formula & space group & theory & remark & E_f [eV atom⁻¹] \\
\hline
monoclinic ZnCd3Hg2Se4Te2 & Cm, #8 & MACE-MPA-0 (machine-learned potential) & - & -0.5 \\
tetragonal LaSc2Ni & P4/mmm, #123 & PET-OMat-S (machine-learned potential) & - & -0.2 \\
tetragonal YHfRuAg & P4mm, #99 & r2SCAN & - & -0.4 \\
tetragonal HfNb2N & P4/nmm, #129 & r²SCAN+SOC & - & -0.9 \\
RbNaCaH4 & I4mm & PBEsol & - & -0.3 \\
Cu2NiIn & P4/mmm & r²SCAN-L & - & 0.0 \\
cubic TiCuRhGa & F-43m, #216 & PBEsol & - & -0.5 \\
hexagonal ZrNiSn & P6_3mc, #186 & r2SCAN & - & -0.6 \\
rhombohedral B4PBiSb2 & R3m, #160 & HSE06 & - & 0.4 \\
orthorhombic Ta3Fe3Ni3Al2Ga & Imm2, #44 & HSE06 & doubtful: it includes the strain energy of another functional's geometry & -0.3 \\
cubic YHfPtPd & F-43m, #216 & r2SCAN & - & -0.9 \\
orthorhombic WMoIrPt & Pmmm, #47 & LDA & - & -0.3 \\
monoclinic Zn2SnSe2S2 & C2, #5 & PET-OMat-S (machine-learned potential) & - & -0.6 \\
trigonal CaH2S2 & P-3m1, #164 & PET-OMat-S+D3(BJ) (machine-learned potential) & - & -1.0 \\
rhombohedral MgTaI4 & R-3m, #166 & SCAN+rVV10 & doubtful: it includes the strain energy of another functional's geometry & -0.7 \\
tetragonal AgZn2InS4 & I-42m, #121 & r²SCAN+rVV10 & - & -0.8 \\